Calculated properties

Q: What does optB88-vdW give for the neutral Ti vacancy (next to 8 Ti) in Ti4Rh3 in R-3, no. 148 (simulation box of 28 atoms)?
A: The density of states within about 0.4 eV of the Fermi energy is 1.208 states/eV per atom.

Task: estimate the GGA-PBEsol result for substitutional Pd on the Ru site in Ta5Ru in P4/mmm, no. 123 (substitution level 1/4).
Answer: density of states within about 0.4 eV of the Fermi energy 0.804 states/eV per atom

Q: What does HSE06 give for Sr2Pt4Ga3Bi in C222?
A: The density of states within about 0.4 eV of the Fermi energy is 0.353 states/eV per atom.

Task: estimate the GGA-PBEsol result for Ta2NbW3 in Cmmm, no. 65.
Answer: density of states within about 0.4 eV of the Fermi energy 0.724 states/eV per atom, VRH shear modulus G 80.46 GPa, E_Hill 218.7 GPa, VRH Poisson's ratio 0.359, aggregate compressional wave velocity VP 4.657 km/s and transverse wave speed cT in a polycrystalline solid 2.182 km/s

Task: estimate the HSE06 result for a neutral Sc vacancy (site 2 of 2) in Sc4TiN5 in I4/mmm (50-atom cell).
Answer: density of states within about 0.4 eV of the Fermi energy 0.073 states/eV per atom

Task: estimate the r²SCAN result for the neutral C interstitial in CaNi2 in P63/mmc, no. 194 (simulation box of 36 atoms) (remark: doubtful: the average over energy may be far from the value at the Fermi level itself, and can even change the other way).
Answer: density of states within about 0.4 eV of the Fermi energy 0.794 states/eV per atom

Q: What does GGA-PBEsol give for substitutional K on the La site (next to 4 Ga and 8 Si) in La2GaSi3 in Fmmm, no. 69 (12.5% K doping)?
A: The density of states within about 0.4 eV of the Fermi energy is 0.527 states/eV per atom.

Task: estimate the GGA-PBEsol result for Sn substituting for Pt in WPt2 in Immm (1 in 18).
Answer: density of states within about 0.4 eV of the Fermi energy 0.545 states/eV per atom

Task: estimate the vdW-DF-cx result for the neutral N interstitial in V2Pd in P4/nmm, no. 129 (simulation box of 24 atoms).
Answer: density of states within about 0.4 eV of the Fermi energy 0.855 states/eV per atom

Q: What does rev-vdW-DF2 give for substitutional Ca on the La site in LaPd2Sb2 in Cmme, no. 67 (substitution level 1/6)?
A: The density of states within about 0.4 eV of the Fermi energy is 0.401 states/eV per atom.

Task: estimate the HSE06+D3(BJ) result for S substituting for Se (site 3 of 3) in WSe6ICl6 in P-1 (1 in 12).
Answer: density of states within about 0.4 eV of the Fermi energy 0.287 states/eV per atom

Q: What does LAK give for Ta2Ti3Pt3 in Cmmm, no. 65?
A: The density of states within about 0.4 eV of the Fermi energy is 0.902 states/eV per atom.

Task: estimate the GGA-PBEsol result for La2Au4Ga3Si in P-4m2, no. 115.
Answer: density of states within about 0.4 eV of the Fermi energy 0.501 states/eV per atom

Q: What does HSE06 give for Y4AuAsSe2 in P2/m, no. 10?
A: The density of states within about 0.4 eV of the Fermi energy is 0.454 states/eV per atom.

Q: What does r²SCAN give for substitutional F on the C site (next to 2 Hf and 4 Ta) in tetratantalum hafnium pentacarbide in I4/m, no. 87 (substitution level 1/15)?
A: The density of states within about 0.4 eV of the Fermi energy is 0.317 states/eV per atom.

Q: What does GGA-PBEsol give for substitutional Ti on the W site in HfNb3WC5 in R3m, no. 160 (substitution level 1/4)?
A: The density of states within about 0.4 eV of the Fermi energy is 0.315 states/eV per atom.

Q: What does LDA give for RuPtRh4Co2Al8 in P2/m, no. 10?
A: The density of states within about 0.4 eV of the Fermi energy is 0.387 states/eV per atom.

Task: estimate the rev-vdW-DF2 result for Y6SiS5 in C2/m.
Answer: density of states within about 0.4 eV of the Fermi energy 0.380 states/eV per atom

Q: What does r²SCAN+SOC give for substitutional Zn on the Au site in Mg2RhAu in P4/mmm, no. 123 (substitution level 1/8)?
A: The density of states within about 0.4 eV of the Fermi energy is 0.291 states/eV per atom.

Q: What does r²SCAN-L give for L12 CrPt3 in Pm-3m?
A: The density of states within about 0.4 eV of the Fermi energy is 1.085 states/eV per atom, the spin polarization P close to the Fermi level is 53.83 % and the largest single-site spin moment (m_max) is 2.884 μB.
Experiment gives it an ordered moment of 2.22 μB (for Cr, 300 K, ordered alloy).

Task: estimate the HSE06 result for substitutional Ag on the Zn site in RuCu3Zn4 in P4/mmm, no. 123 (substitution level 1/16).
Answer: density of states within about 0.4 eV of the Fermi energy 0.252 states/eV per atom

Task: estimate the vdW-DF-cx result for Ir3NiSi2 in Pmc21, no. 26.
Answer: density of states within about 0.4 eV of the Fermi energy 0.589 states/eV per atom

Task: estimate the vdW-DF-cx result for Ir3PtGe4 in Pm, no. 6.
Answer: density of states within about 0.4 eV of the Fermi energy 0.371 states/eV per atom

Q: What does HSE06 give for VNb2TaC4 in R-3m, no. 166?
A: The density of states within about 0.4 eV of the Fermi energy is 0.326 states/eV per atom.